Simulation summary

crystal & theory & Al–C distance in the transition state, breaking bond [Å] & ν‡ (magnitude of the imaginary frequency, fixed slab) [1/cm] & net Bader charge of the adsorbate at the transition state [e] & change in forward activation energy on including zero-point energy [eV] \\
\hline
the reaction Al(C2H5)Br2* → AlBr2* + C2H5* on Al-terminated Al3Ti(110) & rev-vdW-DF2 & 2.12 & 48 & -1.14 & -0.02 \\